| Formula | Space group | Method | Result |
|---|---|---|---|
| otavite (CdCO3) | R-3c | r2SCAN | shortest C–O distance 1.29 Å; shortest Cd–O distance 2.30 Å |
| Gd2GeO5 | C2/c | r2SCAN | shortest Ge–O distance 1.73 Å; shortest Gd–O distance 2.24 Å |
| shandite Sn2Co3S2 | - | r2SCAN | shortest Co–S distance 2.14 Å; shortest Co–Sn distance 2.66 Å |
| NbScO4 | C2/m | r2SCAN | shortest Nb–O distance 1.81 Å; shortest Sc–O distance 2.02 Å |
| MgS2 | Pa-3 | r2SCAN | S–S nearest-neighbor distance 2.09 Å; shortest Mg–S distance 2.59 Å |
| orthorhombic MnP | - | r2SCAN | shortest Mn–P distance 2.28 Å |
| IrMnSrO6 | P312 | r²SCAN+U | shortest Mn–O distance 1.90 Å; shortest Ir–O distance 1.93 Å; shortest Sr–O distance 2.51 Å |
| Ba2MnNbO6 | I4/mmm | r²SCAN+U | shortest Mn–O distance 1.95 Å; shortest Nb–O distance 1.97 Å; shortest Ba–O distance 2.81 Å |
| AuAgO2 | P21/c | r2SCAN | shortest Au–O distance 2.01 Å; shortest Ag–O distance 2.15 Å |
| Mo3Te2Se4 | P3m1 | r²SCAN+rVV10 | shortest Mo–Se distance 2.54 Å; shortest Mo–Te distance 2.69 Å |
| ScCu2LaO2Se2 | P4mm | r2SCAN | shortest Sc–O distance 2.12 Å; shortest La–O distance 2.38 Å; shortest Cu–Se distance 2.46 Å |
| Mg2Y3Sb3O14 | R-3m | r2SCAN | shortest Sb–O distance 1.93 Å; shortest Mg–O distance 2.02 Å; shortest Y–O distance 2.28 Å |
| Sb4SiTe7 | P-3m1 | r²SCAN+rVV10 | shortest Si–Te distance 2.92 Å; shortest Sb–Te distance 2.99 Å |
| ZnHgMg2S4 | I-42m | r2SCAN | shortest Zn–S distance 2.34 Å; shortest Mg–S distance 2.45 Å; shortest Hg–S distance 2.57 Å |
| tetragonal CoMg2H5 | - | r2SCAN | shortest Co–H distance 1.51 Å; shortest Mg–H distance 2.17 Å |
| Ni5Ca6O15 | P21 | r²SCAN+U | shortest Ni–O distance 1.85 Å; shortest Ca–O distance 2.28 Å |
| U2RuC2 | I4/mmm | r2SCAN | shortest Ru–C distance 2.17 Å; shortest U–C distance 2.33 Å |
| Ni2Te3O8 | C2/c | r²SCAN+U | shortest Te–O distance 1.88 Å; shortest Ni–O distance 2.01 Å |
| MnAgO4 | P21/c | r2SCAN | shortest Mn–O distance 1.59 Å; shortest Ag–O distance 2.23 Å |
| Gd2ZnS2O14Te2 | P-1 | r2SCAN | shortest S–O distance 1.47 Å; shortest Te–O distance 1.88 Å; shortest Zn–O distance 2.02 Å; shortest Gd–O distance 2.30 Å |
| Zn3PrP3 | P63/mmc | r2SCAN | shortest Zn–P distance 2.33 Å; shortest Pr–P distance 2.94 Å |
| Sr3BaO4 | Pm-3m | r2SCAN | shortest Ba–O distance 2.64 Å; shortest Sr–O distance 2.64 Å |
| LaGeTeO6 | P312 | r2SCAN | shortest Ge–O distance 1.91 Å; shortest Te–O distance 2.05 Å; shortest La–O distance 2.47 Å |
| NbInO4 | Pnc2 | r2SCAN | shortest Nb–O distance 1.87 Å; shortest In–O distance 2.13 Å |